Calculated properties

| crystal | case | theory | remark | result |
|---|---|---|---|---|
| CH₂ on CH₂CHCH₂/Rh(111) at a precoverage of 3.0 CH₂CHCH₂/nm² | surface cell area 1.01 nm² | rev-vdW-DF2 | - | q_ads (Bader) -0.32 e; adsorption-induced work function shift Δφ -0.05 eV; highest adsorbate normal-mode frequency (harmonic approximation) 2919 1/cm |
| polar o-Hf₀.₅Zr₀.₅O₂ co-doped with cation-site La (3.12%) and anion-site H (1.56%) | zero stress, single Zr₁₆Hf₁₅LaO₆₃H SQS cell, homogeneous polarization switching with polar and spacer layers interchanged | PBEsol | not checked against measurements; another path to the same state is lower | ferroelectric switching energy barrier 94.2 meV per formula unit |